First-principles data

LaVO$_4$(010) (P2$_1$/c) covered by Ta(110) (Im-3m) by r2SCAN+rVV10 with HSE06 band edges (remark: this method failed a lab check: a barrier's change between two metals on one substrate) → Schottky barrier to the conduction band 0.641 eV, Schottky barrier to the valence band 4.48 eV
NiAl(110) bonded to baddeleyite-type HfO$_2$(001) by r2SCAN+rVV10 → interface spacing 1.76 angstrom
Ca deposited on Si(110) by DFT-r2SCAN → γ$_{int}$ -0.849 J/m^2
Fm-3m LiBr(110) on Pbca HfO2(010) by r2SCAN+rVV10 with HSE06 band edges → valence band step from HfO$_2$ to LiBr 1.69 eV, conduction band step from HfO$_2$ to LiBr 1.81 eV
C2/c Bi2Se3O10(100) on Fm-3m PbF2(111) by r2SCAN+rVV10 → work of separation W$_{sep}$ 0.357 J/m^2, minimum atom–atom distance between film and substrate 2.05 angstrom, interfacial dipole shift 1.02 eV
I4/mmm SnF4(001) on Fm-3m BaSe(100) by r2SCAN+rVV10 with HSE06 band edges → valence band step from BaSe to SnF$_4$ -4.89 eV, conduction band step from BaSe to SnF$_4$ -2.01 eV
orthorhombic Cr$_2$B by DFT-r2SCAN → volumetric mass density 6.74 g/cm^3, E$_{compound}$ − E$_{competing}$ phases 58 meV per atom, cohesive energy (E$_{coh}$) 4.61 eV/atom, N(E$_F$) 0.45 per eV per atom; vs experiment: density 6.53 g/cm³ (orthorhombic, calculated from the unit cell)
Fm-3m Pd(111) on C2/c GdNbO4(110), fit 2 by r2SCAN+rVV10 (remark: this method failed a lab check: work of separation) → work of separation W$_{sep}$ 1.22 J/m^2
InP(110) (F-43m)/Cs$_2$PbCl$_6$(110) (Fm-3m) by r2SCAN+rVV10 → work of separation W$_{sep}$ 0.785 J/m^2, minimum atom–atom distance between film and substrate 2.10 angstrom, interfacial dipole shift -0.532 eV
In$_{0.4375}$Ga$_{0.5625}$As/InP heterostructure on a (001) AlP$_{0.1875}$Sb$_{0.8125}$ substrate by HSE06 with spin–orbit coupling → conduction band step from In$_{0.4375}$Ga$_{0.5625}$As to InP 0.378 eV, valence band step from InP to In$_{0.4375}$Ga$_{0.5625}$As 0.424 eV, theoretical E$_g$(In$_{0.4375}$Ga$_{0.5625}$As) 0.306 eV, theoretical E$_g$(InP) 1.11 eV
ScOBr on ZrSeS by HSE06 with r2SCAN's spin-orbit shift → theoretical E$_g$(ZrSeS) 1.38 eV, theoretical E$_g$(ScOBr) 4.83 eV
PtP$_2$(110) (Pa-3)/CuInS$_2$(110) (I-42d) by r2SCAN+rVV10 → work of separation W$_{sep}$ 1.46 J/m^2, minimum atom–atom distance between film and substrate 2.25 angstrom, interfacial dipole shift -0.0221 eV
Pmmn Ag3Sn(100) on R-3m RbTbSe2(10-14) by r2SCAN+rVV10 with HSE06 band edges (remark: this method failed a lab check: a barrier's change between two metals on one substrate; 4f levels left out) → Schottky barrier to the conduction band 1.02 eV, Schottky barrier to the valence band 1.52 eV
AgInTe$_2$(110) (I-42d)/BN(110) (F-43m) by r2SCAN+rVV10 → work of separation W$_{sep}$ 0.260 J/m^2, minimum atom–atom distance between film and substrate 3.09 angstrom, interfacial dipole shift -0.265 eV
Sr$_3$BiN(100) (Pm-3m)/Si(100) (Fd-3m), lattice match 2 by r2SCAN+rVV10 → work of separation W$_{sep}$ 1.83 J/m^2, minimum atom–atom distance between film and substrate 1.69 angstrom, interfacial dipole shift -2.52 eV
HfN(100) (Fm-3m)/BeSe(100) (F-43m) by r2SCAN+rVV10 (remark: this method failed a lab check: work of separation) → work of separation W$_{sep}$ 1.49 J/m^2